Q: What does r2SCAN+rVV10 give for ZrO$_{2}$, tetragonal, S.G. P42/nmc, cation sites 6.25% Sr and 12.5% Nb (fully relaxed, single Zr$_{26}$Nb$_{4}$Sr$_{2}$O$_{64}$ SQS) (remark: the tetragonal cell is distorted, and is tetragonal only on average)?
A: The effective number of nearest neighbors of Nb is 5.2, the mean bond distance of Nb to its bonded neighbours is 1.964 Å, the effective number of nearest neighbors of Zr is 6.2, the mean bond distance of Zr to its bonded neighbours is 2.136 Å, the effective number of nearest neighbors of Sr is 7.8 and the mean bond distance of Sr to its bonded neighbours is 2.442 Å.

Task: estimate the r2SCAN+rVV10 result for perovskite KTaO$_{3}$ with 2 Ta replaced by Nb in a supercell of 8 formula units (Cm (No. 8), one SQS, σ$_{ij}$ = 0) (remark: not checked against measurements).
Answer: effective number of neighbours coordinating niobium 5.7, maximum Nb displacement from the ideal position 0.11 Å, average Ta–ligand bond length 1.991 Å, min. Ta bond length 1.948 Å, effective number of neighbours coordinating tantalum 6 and maximum Ta displacement from the ideal position 0.05 Å